When ordered SrPd₂As₁.₅Sb₀.₅ (P4̄m2, no. 115) is calculated with PBEsol, the formation energy is -0.78 eV/atom.